Within r2SCAN ΔSCF, a Ga atom (neighbours O at 1.84, 1.92, 1.96 and 1.99 Å; H at 1.80 Å; nearest metal Zn at 2.87 Å; 1.8 Å from the defect) at an O vacancy holding one H (charge +1; as H on metal; the missing O was bonded to 2 In and 1 Ga; nearest metals Ga at 1.8 Å, In at 2.1 Å, In at 2.2 Å, Ga at 3.1 Å and Ga at 3.2 Å) in a-In–Ga–Zn–O with cation ratio In:Ga:Zn = 1:3:2 (remark: not checked against measurements; a learned potential made the glass; without the cell's charged background, about 0.2 eV higher per unit of positive charge) is found to have a core-level Ga 2p binding-energy shift (relative to its element's mean in the defect-free film) of 0.75 eV.